Calculated properties

With r²SCAN+rVV10, we obtain for the 8-formula-unit BaTiO3 perovskite supercell with 1 Si substituted for Ti (stress-free, space group Cm) (remark: not checked against measurements; functionals give different forms of the perovskite cell) a largest displacement of Ti from its ideal site of 0.32 Å, an effective coordination number of Si of 3.9 and a largest displacement of Si from its ideal site of 0.54 Å.